Simulation summary

## monoclinic ordered MgSb0.5As1.5 (C2)
HSE06 hybrid DFT results
largest normal-mode wavenumber at the simulation cell's Brillouin-zone center: 282.8 cm⁻¹
energy relative to the composition-weighted average of MgAs2 and MgSb2 in their I4122 forms: 6.479 meV/atom

## tetragonal Cd2SeO (P-4m2)
r2SCAN meta-GGA results
largest normal-mode wavenumber at the simulation cell's Brillouin-zone center: 387.4 cm⁻¹

## tetragonal Fr2PIBr4 (I4mm)
HSE06 hybrid DFT results
largest normal-mode wavenumber at the simulation cell's Brillouin-zone center: 344.3 cm⁻¹
energy relative to the composition-weighted average of Fr2PBr5 and Fr2PI5 in their I4mm forms: 8.188 meV/atom

## orthorhombic manganese monotelluride (Cmc2_1), +2.4% biaxial strain in the (100) plane, other dimensions held
HSE06 hybrid DFT results
largest normal-mode wavenumber at the simulation cell's Brillouin-zone center: 177.2 cm⁻¹
maximum local spin moment: 4.659 Bohr magnetons
elastic strain energy: 9.678 meV/atom
average in-plane normal stress (+ tensile, − compressive): 1.904 GPa
measured: unstrained MnTe (NiAs type, P63/mmc): ordered moment = 5 μB (for Mn)

## triclinic AsP7 (P1)
rVV10 results
largest normal-mode wavenumber at the simulation cell's Brillouin-zone center: 438.0 cm⁻¹
enthalpy of mixing ΔH_mix with respect to pure Cmce phosphorus and Cmce arsenic: 13.95 meV/atom

## monoclinic AgGeNS (C2/c)
SevenNet-l3i5+D3(BJ) (machine-learned potential) results
largest normal-mode wavenumber at the simulation cell's Brillouin-zone center: 856.6 cm⁻¹

## tetragonal Cu2TlBSe4 (I-4)
r2SCAN meta-GGA results
largest normal-mode wavenumber at the simulation cell's Brillouin-zone center: 509.1 cm⁻¹
energy relative to the composition-weighted average of CuBSe2 and CuTlSe2 in their I-42d forms: 36.19 meV/atom

## tetragonal Ca4AsSe2Cl (I4/mmm)
r2SCAN meta-GGA results
largest normal-mode wavenumber at the simulation cell's Brillouin-zone center: 222.0 cm⁻¹

## monoclinic CdZn2S3 (Cc)
HSE12 results
largest normal-mode wavenumber at the simulation cell's Brillouin-zone center: 326.9 cm⁻¹

## orthorhombic Ba2La2Cu2S4TeSe (Amm2)
r2SCAN meta-GGA results
largest normal-mode wavenumber at the simulation cell's Brillouin-zone center: 264.9 cm⁻¹

## orthorhombic Zn2OS (Pmmn)
SevenNet-0 (machine-learned potential) results
largest normal-mode wavenumber at the simulation cell's Brillouin-zone center: 477.6 cm⁻¹

## tetragonal TaVPt2Al2 (P-4m2)
r2SCAN meta-GGA results
largest normal-mode wavenumber at the simulation cell's Brillouin-zone center: 344.9 cm⁻¹
energy relative to the composition-weighted average of TaPtAl and VPtAl in their F-43m forms: 14.70 meV/atom

## monoclinic V3C2N (C2/m)
PET-OMAD-S (machine-learned potential) results
largest normal-mode wavenumber at the simulation cell's Brillouin-zone center: 721.1 cm⁻¹

## tetragonal Eu3CaMg2 (P4/mmm)
MACE-MPA-0 (machine-learned potential) results
largest normal-mode wavenumber at the simulation cell's Brillouin-zone center: 169.0 cm⁻¹

## 2H-silver gallate
DFT (PBEsol) results
largest normal-mode wavenumber at the simulation cell's Brillouin-zone center: 684.4 cm⁻¹

## rhombohedral SrCaRh3Mg (R3m)
r2SCAN meta-GGA results
largest normal-mode wavenumber at the simulation cell's Brillouin-zone center: 317.4 cm⁻¹
energy relative to the composition-weighted average of Ca2Rh3Mg and Sr2Rh3Mg in their R-3m forms: 9.000 meV/atom

## monoclinic PbGeSn2S3Se (Pm)
SOGGA results
largest normal-mode wavenumber at the simulation cell's Brillouin-zone center: 231.4 cm⁻¹
energy relative to the composition-weighted average of Pb2Sn2S3Se and Ge2Sn2S3Se in their Pm forms: 20.39 meV/atom

## monoclinic Zn2Si2As3P (C2)
r2SCAN meta-GGA results
largest normal-mode wavenumber at the simulation cell's Brillouin-zone center: 455.5 cm⁻¹
energy relative to the composition-weighted average of ZnSiP2 and ZnSiAs2 in their I-42d forms: 3.665 meV/atom

## tetragonal SrNiSi (P4/nmm)
MACE-MPA-0 (machine-learned potential) results
largest normal-mode wavenumber at the simulation cell's Brillouin-zone center: 296.0 cm⁻¹

## Ba3SrCa4Sb4 (Amm2)
r2SCAN meta-GGA results
largest normal-mode wavenumber at the simulation cell's Brillouin-zone center: 219.2 cm⁻¹
energy relative to the composition-weighted average of SrCaSb and BaCaSb in their I4/mmm forms: 5.202 meV/atom

## monoclinic Sn3Pb2SeTe4 (C2/m)
DFT (PBEsol) results
remark: doubtful: differences from other cells or methods may come from unequal k-meshes, smearings or other settings
largest normal-mode wavenumber at the simulation cell's Brillouin-zone center: 120.5 cm⁻¹

## monoclinic CaCdAl8O14 (C2)
r2SCAN+D4 results
largest normal-mode wavenumber at the simulation cell's Brillouin-zone center: 939.4 cm⁻¹
energy relative to the composition-weighted average of CaAl4O7 and CdAl4O7 in their C2/c forms: 1.945 meV/atom

## monoclinic ScClBr2 (C2/m)
HSE06+D3 results
largest normal-mode wavenumber at the simulation cell's Brillouin-zone center: 330.0 cm⁻¹

## cubic MgHfIrGa (F-43m)
MACE-MPA-0+D3(BJ) (machine-learned potential) results
largest normal-mode wavenumber at the simulation cell's Brillouin-zone center: 341.1 cm⁻¹

## monoclinic gadolinium orthogallate (C2/m)
HISS results
largest normal-mode wavenumber at the simulation cell's Brillouin-zone center: 750.6 cm⁻¹
maximum local spin moment: 6.912 Bohr magnetons

## MgVO2 (C2/m), +2% uniaxial strain along [100]
LC-ωPBE results
largest normal-mode wavenumber at the simulation cell's Brillouin-zone center: 576.9 cm⁻¹
maximum local spin moment: 2.393 Bohr magnetons
elastic strain energy: 3.130 meV/atom
uniaxial stress (+ tensile, − compressive): 5.170 GPa

## rhombohedral Rb2Au6SiGe (R3m)
r2SCAN meta-GGA results
largest normal-mode wavenumber at the simulation cell's Brillouin-zone center: 318.1 cm⁻¹
energy relative to the composition-weighted average of RbAu3Si and RbAu3Ge in their R3m forms: -1.571 meV/atom

## tetragonal ordered HgS0.5Se0.5 (P-4m2)
r2SCAN meta-GGA results
largest normal-mode wavenumber at the simulation cell's Brillouin-zone center: 255.4 cm⁻¹

## monoclinic Li2ThGeSe3S (Pm)
PET-MAD-S 1.6 (machine-learned potential) results
largest normal-mode wavenumber at the simulation cell's Brillouin-zone center: 275.3 cm⁻¹

## monoclinic lutetium orthoniobate (C2/m)
DFT (PBEsol) results
largest normal-mode wavenumber at the simulation cell's Brillouin-zone center: 847.2 cm⁻¹

## triclinic PdGaTe4 (P-1)
PET-OMat-S (machine-learned potential) results
largest normal-mode wavenumber at the simulation cell's Brillouin-zone center: 161.2 cm⁻¹

## MgS2 (Pa-3)
r2SCAN+D3(BJ)-ATM results
largest normal-mode wavenumber at the simulation cell's Brillouin-zone center: 502.9 cm⁻¹